Calculated properties

- diamond-cubic Ge, Ru_Ge center, at the measured lattice, charge -1, spin 1/2, about C3v symmetry, nucleus: Ge with 4 Ge at 2.44 to 2.45 Å, 7.94 Å from the atom with the most spin, mean of 3 alike: hybrid DFT (HSE06) (remark: sensitive to the k-mesh; rough, as it's sensitive to the k-mesh; the isotropic part lacks core polarization) smallest-magnitude principal value of the ⁷³Ge hyperfine tensor -11.6 MHz, germanium-73 hyperfine tensor eigenvalue with the middle absolute value -11.8 MHz, principal ⁷³Ge HFCC of greatest magnitude -12.8 MHz